First-principles data

An O atom (bonded to 1 In, 1 Ga and 2 Zn at 1.84 to 2.42 Å) in amorphous InGaZnO₄ (defect-free, quenched sample 8) was studied in r²SCAN with semicore states (remark: such values missed their lab check; a learned potential made the glass), where its quadrupole coupling C_Q of ¹⁷O equals 3.81 MHz.